Within r2SCAN+rVV10, NaPbBi2 (space group P4/mmm) is found to have a V/N of 29.4 Å³/atom.

TiTeSe (space group P3m1, no. 156) was studied in r²SCAN, where its decomposition energy (negative if stable) equals -8 meV/atom and its Fermi-level density of states equals 0.34 per eV per atom.

Within r2SCAN+rVV10, NaCu2NbS4 (space group P-42m) (remark: without LO-TO splitting) is found to have a top zone-centre optical mode of 432 cm-1.

UIr2B2C (space group I4/mmm) (wavelength: 633, thickness: 10) was studied in r2SCAN, for the best-conducting or the mean polarisation, where its lowest plasmon excitation energy (polarization-averaged or polarized along the best-conducting direction) equals 18.82 eV.

Within r²SCAN, AlMg4NaP4 (space group C2/m, no. 12) is found to have a ΔE_f of -0.74 eV/atom.

Within r2SCAN+rVV10, SnMgBaSe4 (space group I-4, no. 82) is found to have an electron effective mass m* of 0.58 m_0.

GaTl3Ba2 (space group P3m1, no. 156) was studied in r²SCAN, where its ΔE_f equals -0.49 eV/atom.

InLu3 (space group Pm-3m, no. 221) was studied in r2SCAN, for the best-conducting or the mean polarisation (remark: above a zero of ε1 at 0.79 eV that is too damped to count), where its lowest plasmon excitation energy (polarization-averaged or polarized along the best-conducting direction) equals 13.31 eV.

Ba5Sb2O2 (space group P4/mmm, no. 123) was studied in r²SCAN, where its V/N equals 33.7 Å³/atom.

Within DD-r2SCANH with spin-orbit coupling, hexagonal antiperovskite Ba3SbN is found to have a DD-r²SCANH E_g(min. direct) − E_g(fundamental) of 0.00 eV.

SnHg3F6 (space group P-1, no. 2) was studied in an independent-particle absorption spectrum (r2SCAN+rVV10, shifted to HSE06's gap), where its optical birefringence at 589 nm equals 1.069, its refractive index at 589 nm equals 2.32 and its calculated optical absorption edge minus bandgap equals 0.42 eV.

PtGe2O6 (space group P-31m, no. 162) was studied in HSE, where its calculated E_g^dir equals 2.74 eV.

Zn2Mg2TeSe3 (space group Amm2, no. 38) was studied in r2SCAN+rVV10, where its static dielectric constant used in the polaron calculation equals 8.3.

Within r2SCAN with spin-orbit coupling, Hg2CuS2I (space group Cmc2_1, no. 36) is found to have a uniaxial spin fraction at the CB edge (r2SCAN) of 65 %, a r2SCAN spin splitting at the conduction band minimum of 0.000 meV, a fraction of the valence-band-edge spin texture along a single axis (r2SCAN) of 67 %, a VBM spin splitting (r2SCAN) of 4 meV and a CBM Rashba splitting parameter calculated with r²SCAN of 0.13 eV Å.

Within HSE06+D3, AlInS3 (space group P2_1, no. 4) is found to have a ΔE_f of -0.93 eV/atom.

NbK2O3F (space group I4mm, no. 107) was studied in r2SCAN+rVV10, where its theoretical density equals 3.74 g/cm³, its decomposition energy (negative if stable) equals 4 meV/atom and its cohesive energy equals 5.45 eV/atom.

CsRbBr6 (space group I422) was studied in r2SCAN with independent particles and HSE06's gap, where its ε_∞ (IPA) equals 4.42, its difference in optical absorption threshold between polarizations equals 1.99 eV, its maximum theoretical power conversion efficiency (PCE) of a solar absorber layer 500 nm thick equals 3.4 % and its absorption coefficient at 589 nm equals 0.00 per μm.

Within HSE, Sn2RbCsO3 (space group R-3m, no. 166) is found to have a V/N of 25.5 Å³/atom.

Within r²SCAN, LaNi2 (space group Cmmm) is found to have a theoretical density of 7.45 g/cm³, a cohesive energy of 4.67 eV/atom and a Fermi-level density of states of 0.729 per eV per atom.

Al3ZnSb4 (space group P-43m, no. 215) was studied in PBEsol, fully quasi-harmonic, where its average linear CTE at 300 K from full quasi-harmonic PBEsol calculations equals 4.5 ppm/°C.

CsAuTe (space group Pmma) was studied in HSE, where its calculated E_g^dir equals 1.78 eV.

CrLi2O3 (space group Fddd, no. 70) was studied in r2SCAN+U, where its calculated E_g^dir equals 0.94 eV.

Au2CdO4 (space group I4_1/a, no. 88) was studied in HSE, where its calculated E_g^dir equals 2.97 eV.

ZnHgLi2 (space group F-43m, no. 216) was studied in r2SCAN+rVV10, where its smallest principal value of ħω_p equals 7.79 eV, its solar-weighted absorptance of a planar surface equals 16 %, its localized surface plasmon resonance quality factor −ε_1/ε_2 at 555 nm equals 4.22, its 555 nm reflectivity equals 88 %, its light transmittance τ_v of a layer of thickness 10 nm under daylight illumination equals 55 % and its ΔR between polarizations at 555 nm equals 0 points.